Task: estimate the PBEsol on HSE06 geometries result for a substitutional Ru impurity at the Si site in 4H-SiC (4H host, +1 charge state, spin-1/2 center at the silicon h site, symmetry close to C1) (remark: sensitive to the k-mesh).
Answer: total net spin on carbon atoms 0.27 electrons, total net spin on ruthenium atoms 0.56 electrons and total net spin on silicon atoms 0.17 electrons